Calculated properties

| Crystal | Symmetry | Theory | DD-r²SCANH Eg(min. direct) − Eg(fundamental) [eV] |
|---|---|---|---|
| K2PdAs2 | Cmcm | DD-r²SCANH with spin-orbit coupling | 0.26 |
| Hg3Zn3Se4S2 | C2 | DD-r²SCANH with spin-orbit coupling | 0.00 |